Crystal, Symmetry, Case, Theory, Remark, Result, experiment
wurtzite ZnO, P63mc, arsenic substitutional on oxygen, DD-RSH-CAM, the host's gap may be too wide; this method missed its lab check, transition level above valence band (+3/+1) 2.30 eV; transition level below conduction band (+3/+1) 1.64 eV; transition level above valence band (+1/0) 2.31 eV; transition level below conduction band (+1/0) 1.63 eV; transition level above valence band (0/-1) 2.93 eV; transition level below conduction band (0/-1) 1.01 eV, "ZnO (P63mc): defect level above the valence band 115 meV (for As, As-related acceptor, shallower of two, photoluminescence), defect level above the valence band 164 meV (for As, As-related acceptor, deeper of two, photoluminescence)"
a-HfO2 (6.7 OH/nm²), -, "surface O atom (bonded to 2 H and Hf; donating an H bond to F; 0.4 Å above the adsorbate-free surface's top heavy atom) beside intact adsorbed WF6, θ = 0.84 nm⁻²", HSE06 ΔSCF on r²SCAN+rVV10 geometries, "its lab check passed, but had no case like this; one small patch, and a learned potential made the glass; partly dissociated, with a bond stretched by over 18%; a bond of the surface opens", "core-level O 1s binding energy (from the vacuum level of the adsorbate-free surface, calibrated to one measured line) 538.92 eV; core-level O 1s binding-energy shift (relative to the substrate's own line) 4.57 eV", -
HfO2 on In-terminated InP(001), -, Hf atom (bonded to 6 O at 2.01 to 2.20 Å; 5.8 Å into the amorphous HfO2 from the interface) in a stack, HSE06, one small model of the interface, intrinsic-atomic-orbital (IAO) charge of Hf (ground state) 1.60 e, -
polar orthorhombic (Pca21) HfO2 with Ce on 12.5% of the cation sites, -, "zero stress, single Hf28Ce4O64 SQS, homogeneous polarization switching via Pbcm, O ions crossing the cation planes", r²SCAN+rVV10, -, mean travel of the anions relative to the cations 0.739 Å; effective charge of an anion over its travel -2.05 e, -
"CH2 on the CH3-modified RuAl(100) slab (aluminum termination, initial CH3 surface density 7.4 per nm²)", -, A = 1.07 nm², rev-vdW-DF2, -, shortest bond from adsorbate C to surface Al 2.00 Å; shortest bond from adsorbate C to surface Ru 2.45 Å; longest C-H bond length within the adsorbate 1.11 Å, -
isolated neutral Sc–Ti atom pair, -, "lowest-energy electronic solution found, vs. two non-interacting atoms", scalar-relativistic r²SCAN, not checked against measurements, interaction energy (0.2 Å apart) 8853.9 eV; interaction energy (0.25 Å apart) 5567.3 eV; interaction energy (0.3 Å apart) 3649.1 eV; interaction energy (0.35 Å apart) 2469.9 eV; interaction energy (0.4 Å apart) 1720.4 eV; interaction energy (0.45 Å apart) 1238.4 eV, -
diamond (C), -, "substitutional sodium, ground-state configuration in each charge state", r²SCAN, the spin is unsure, "relaxation volume (charge +1, Fermi level at the valence band top) 10.6 Å³; relaxation volume (charge +1, Fermi level at the conduction band bottom) 11.4 Å³; slope of the formation energy with tensile biaxial strain in the (001) plane (charge +1, Fermi level at the valence band top) -533 meV/%; slope of the formation energy with tensile strain under uniaxial stress along [110] (charge +1, Fermi level at the valence band top) -263 meV/%", -
PtAl, P213, Pt-Al divacancy, GGA-PBEsol, not checked against measurements, binding energy (positive if they attract) (Al vacancy and Pt vacancy) 0.30 eV, -
4H-SiC, -, "chlorine substitutional on carbon, at the h site of C, total magnetic moment 1 μ_B for q = +2 and 0 μ_B for q = +1", DD-r²SCAN, the spin is unsure; such values missed their lab check, emission width at 0 K (electron capture at charge +2) 0.32 eV; emission width at 0 K (hole capture at charge +1) 0.48 eV, -
"amorphous multicomponent oxide with In, Ga and Zn cations in a mole ratio of 1:3:6", -, "Ga atom (bonded to 4 O; 3.29 Å from the defect) at an O vacancy (charge 0; the missing O was bonded to 1 Ga and 2 Zn; nearest metals Zn at 1.6 Å, Ga at 1.6 Å, Zn at 2.2 Å, Zn at 2.6 Å and Ga at 3.3 Å)", HSE06 on r²SCAN geometries, such values missed their lab check; a learned potential made the glass, quadrupole coupling C_Q of ⁷¹Ga 27.2 MHz, -
corundum (Al2O3), -, "phosphorus substitutional on oxygen, charge -1, atom: P with 4 Al at 2.09 to 2.16 Å, part of the defect", PBEsol ΔSCF on r²SCAN geometries, "such values missed their lab check, which had only other elements", core-level P 2p binding-energy shift (relative to P on Al's site at charge +2) -10.49 eV, -
a-SiO2 (4.1 OH/nm²), -, "etch step (*O)2Si(OH)2 + H2O(g) → (*O)Si(OH)3 + *OH (H2O breaking the Si-O back bond, with a neighbouring group of the surface as the proton's relay; once the site has reacted with 1 H2O), reaction site: Si, initial bonds to O: 1.62, 1.63, 1.63 and 1.64 Å, bond broken: 1.64 Å, cell area: 1.45 nm²", r²SCAN+rVV10, "not checked against measurements; one patch of a glass that a learned potential made; one site of one small amorphous model; the surface is metastable, as it has a lower form", "adsorption energy before reaction (negative if bound) -0.80 eV; reaction energy (from the separated reactants to the product) -0.26 eV; reaction energy (from the separated reactants to the product, at the best site found) -0.57 eV", -